Computed values

## niobium nitride (Fm-3m), under a constant hydrostatic tension of 2 GPa, in shear on (110) along [1-10], other stresses relaxed, stress and strain counted from the hydrostatic state
r²SCAN results
remark: in r2SCAN the structure is unstable, or nearly so, even before it's strained
normal strain εn across the shear plane at γ = 21%: 9.7 %

## indium phosphide (F-43m), periodically ordered alloy containing 1 As_P per 8 P lattice sites, neutral In8P7As cell of symmetry F-43m, in shear on (111) along [11-2], other stresses relaxed
r²SCAN results
normal strain εn across the shear plane at γ = 1.4%: 0.0 %
normal strain εn across the shear plane at γ = 3.5%: 0.0 %
normal strain εn across the shear plane at γ = 7%: 0.0 %
normal strain εn across the shear plane at γ = 10.5%: 0.0 %
normal strain εn across the shear plane at γ = 14%: -0.1 %
normal strain εn across the shear plane at γ = 17.5%: -0.2 %